r²SCAN gives the (101) surface of tetragonal SiS2 (I-42d) a specific surface energy of 0.76 J/m2. r²SCAN+U gives SrV3O7 (111) (Pmmn) (remark: perhaps lowered by a distortion) a specific surface energy of 0.81 J/m2. r²SCAN gives TaPt2 (013) (Immm) a specific surface energy of 2.42 J/m2. r²SCAN+rVV10 predicts that SrAg2Bi2 (102) (P4/nmm) has a specific surface energy of 0.67 J/m2. r²SCAN gives Hf2Os3Al (01-12) (R-3m) a specific surface energy of 2.50 J/m2. r²SCAN+rVV10 predicts that CsI3 (012) (Pnma) has a specific surface energy of 0.21 J/m2. r²SCAN predicts that La3Pd3Al (001) (Cmcm) has a specific surface energy of 0.99 J/m2. r²SCAN+rVV10 gives La5Bi4Se (103) (Immm) a specific surface energy of 0.80 J/m2. r²SCAN+rVV10 gives HgGeS (013) (Pmmn) (remark: perhaps lowered by a distortion) a specific surface energy of 0.30 J/m2. r²SCAN gives TaAl2 (114) (I4_1/amd) a specific surface energy of 1.59 J/m2. r²SCAN+rVV10 predicts that the (010) surface of CsSrCl3 (Pnma) has a specific surface energy of 0.30 J/m2. r²SCAN predicts that zincblende ZnPo (211) has a specific surface energy of 0.36 J/m2. r²SCAN+rVV10 predicts that SbPO2F6 (10-1) (P-1) has a specific surface energy of 0.15 J/m2. r²SCAN+rVV10 predicts that Cd4TeSe2S (103) (I-42m) has a specific surface energy of 0.61 J/m2. r²SCAN+U+rVV10 predicts that La4SnO8 (31-1) (C2/m) (remark: perhaps lowered by a distortion) has a specific surface energy of 0.83 J/m2. r²SCAN+rVV10 gives Cu2CdGeTe3Se (021) (Cm) (remark: may be polar) a specific surface energy of 0.52 J/m2. r²SCAN predicts that the (001) surface of Ba3Pt2Zn (Pnma) has a specific surface energy of 0.45 J/m2. r²SCAN gives Sr2ZnSn3 (0001) (P6_3/mmc) a specific surface energy of 0.78 J/m2. r²SCAN gives Ti4WIr3 (104) (I4/mmm) a specific surface energy of 2.74 J/m2. r²SCAN predicts that the (01-15) surface of Sr3(BO3)2 (R-3c) has a specific surface energy of 0.80 J/m2. r²SCAN gives Co20Ga3B6 (111) (Fm-3m) a specific surface energy of 2.01 J/m2. r²SCAN predicts that the (10-10) surface of Ti2SiC (P63/mmc) has a specific surface energy of 1.93 J/m2. r²SCAN gives LuNiGa2 (021) (Cmcm) (ISPIN = 1) a specific surface energy of 1.57 J/m2. r²SCAN gives WIr2 (110) (Immm) a specific surface energy of 2.65 J/m2. r²SCAN predicts that Lu2Mo3O12 (010) (C2/c) has a specific surface energy of 0.45 J/m2. r²SCAN gives the (100) surface of D03 Fe3Co (Fm-3m) a specific surface energy of 2.74 J/m2. r²SCAN predicts that Mg3ZnTe4 (110) (I-42m) has a specific surface energy of 0.36 J/m2. r²SCAN+rVV10 gives sodalite-type Ca4Al6O13 (211) a specific surface energy of 1.54 J/m2. r²SCAN+rVV10 predicts that the (201) surface of Na4SeS (P4/mmm) has a specific surface energy of 0.42 J/m2. r²SCAN gives C40 TiSi2 (21-31) (P6_222) a specific surface energy of 1.86 J/m2. r²SCAN predicts that SmZrPt6 (110) (Fm-3m) has a specific surface energy of 1.98 J/m2. r²SCAN gives Rh3Sn (001) (Pm-3m) a specific surface energy of 1.86 J/m2.